Simulation summary

## monoclinic zirconium(IV) oxide [P21/c, #14], Sc incorporated on the Zr sublattice neighboring Al incorporated on the Zr sublattice, charge -1, spin 1/2, about C1 symmetry, nucleus: Zr with 7 O at 2.05 to 2.31 Å, 2.31 Å from the atom with the most spin
DD-PBE0 on HSE06 geometries results
remark: this charge is never the stable one; the isotropic part lacks core polarization
⁹¹Zr anisotropic hyperfine coupling constant b (A∥ = a + 2b): 0.56 MHz